* step N2H4* + F* → NH2NH* + HF* on Ru(0001) with a preadsorbed F coverage of 11.8 nm⁻², surface cell area 1.02 nm²: harmonic transition-state theory on RPBE//rev-vdW-DF2 (remark: an adsorbed state may be short-lived) common logarithm of the rate constant of the back reaction in s⁻¹ per site, at 300 °C and unit coverages 3.1
* the reaction CH3CH2OH* → CH3CH2O* + H* on Ir(111) precovered with 7.8 CO per nm², 1.03 nm² cell: harmonic transition-state theory on RPBE//rev-vdW-DF2 (remark: the layer rearranges into a higher form than its reference, and a lower one may exist) common logarithm of the rate constant of the back reaction in s⁻¹ per site, at 300 °C and unit coverages 9.3
* Al(CH3)2F* dissociation into Al(CH3)F* and CH3* on Rh(100): harmonic transition-state theory on optB88-vdW//rev-vdW-DF2 (remark: the same calculation in rev-vdW-DF2 missed its lab check on barriers; no saddle, as the path falls straight to the products; a reactant or product has no intact minimum) common logarithm of the rate constant of the back reaction in s⁻¹ per site, at 300 °C and unit coverages 4.5
* SiH3CH3_ad → CH3_ad + SiH3_ad on Br-precovered NbSi2(10-12) (Si-term., 6.5 Br_ad/nm²), surface cell area 1.53 nm²: harmonic transition-state theory on rev-vdW-DF2 (remark: this method missed its lab check on clean surfaces' barriers; the surface itself rearranges; the layer rearranges into a higher form than its reference, and a lower one may exist) common logarithm of the rate constant of the back reaction in s⁻¹ per site, at 300 °C and unit coverages -0.5, log10(reaction probability per collision from the gas) at 300 °C, site blocking by the layer ignored -17.1
* the reaction Mo(CH2CHCH2)Cp(CO)2* + H* → MoCp(CO)2* + CH3CHCH2* on Mo(321): harmonic transition-state theory on r2SCAN+rVV10//rev-vdW-DF2 (remark: the same calculation in rev-vdW-DF2 missed its lab check on barriers; the saddle is only one stage's, and another may be higher; the barrier may be far too high, as the path may not begin at the reactant's lowest pose; DFT didn't follow the whole path) common logarithm of the rate constant of the back reaction in s⁻¹ per site, at 300 °C and unit coverages -2.7
* reaction Co(Cp)* → Co(cyclo[CCHCHCHCH])* + H* on Co(0001): harmonic transition-state theory on rev-vdW-DF2 (remark: this method missed its lab check on barriers; an adsorbate's ring lies on the surface, and has nearly left its metal) common logarithm of the rate constant of the back reaction in s⁻¹ per site, at 300 °C and unit coverages 5.6
* *Si3H8 + *Br → *SiH3SiH2SiH2 + *HBr on MoSi2(10-11) (hexagonal, Si-terminated): harmonic transition-state theory on optB88-vdW//rev-vdW-DF2 (remark: the same calculation in rev-vdW-DF2 missed its lab check on barriers; a bond is so stretched that an adsorbate may be little more than its pieces) common logarithm of the rate constant of the back reaction in s⁻¹ per site, at 300 °C and unit coverages 2.5
* the reaction Ni(EtCp)2* → Ni(cyclo[C(CHCH3)CHCHCHCH])(EtCp)* + H* on Ni/Si-terminated NiSi(010) (axes b < a < c): harmonic transition-state theory on optB88-vdW//rev-vdW-DF2 (remark: the same calculation in rev-vdW-DF2 missed its lab check on barriers; an adsorbate's ring lies on the surface, and has nearly left its metal) common logarithm of the rate constant of the back reaction in s⁻¹ per site, at 300 °C and unit coverages -4.0